Calculations on substitutional In complexed with a Si vacancy (In_Si–V_Si) in Si (elemental silicon) (charge -2, spin 1/2, about C2h symmetry, nucleus: Si with 3 Si at 2.34 to 2.38 Å and 1 In at 2.81 Å, 3.76 Å from the atom with the most spin, mean of 2 alike) with r2SCAN on HSE06 geometries yield a spin-up minus spin-down electron count in the atom's Voronoi cell of -0.007 electrons.